Task: estimate the r2SCAN on r2SCAN+rVV10 geometries result for a freestanding (110)-oriented nonpolar Pbcn HfO2 thin film with a thickness of 4 cation layers (hkl in the 4.9 × 5.7 × 5.2 Å cell setting, 2 H2O/39 Å² adsorbed on each face) (remark: not checked against measurements).
Answer: energy relative to the bulk monoclinic (P21/c) phase and free H2O at 0 K 86.1 meV per cation and energy of the crystal that it was cut from relative to the bulk monoclinic (P21/c) phase 92.7 meV per cation

Q: What does PBEsol on r2SCAN+rVV10 geometries give for an M-phase (P21/c) Hf0.5Zr0.5O2 (001) film with 6 layers of metal ions and vacuum on both sides (alternating Hf and Zr planes, 4 H2O adsorbed per 27 Å² cell on each surface) (remark: not checked against measurements)?
A: The energy relative to the bulk monoclinic (P21/c) phase and free H2O at 0 K is -273.4 meV per cation and the energy of the crystal that it was cut from relative to the bulk monoclinic (P21/c) phase is 0.1 meV per cation.

Task: estimate the one-shot HSE06 on r2SCAN+rVV10 orbitals and geometries result for a slab model of the antipolar orthorhombic Pbca ZrO2 (100) surface (free-standing, 6 cation layers) (hkl in the 10.1 × 5.3 × 5.1 Å cell setting, 3 H2O/27 Å² adsorbed on each face) (remark: not checked against measurements).
Answer: energy relative to the bulk monoclinic (P21/c) phase and free H2O at 0 K -31.1 meV per cation and energy of the crystal that it was cut from relative to the bulk monoclinic (P21/c) phase 54.5 meV per cation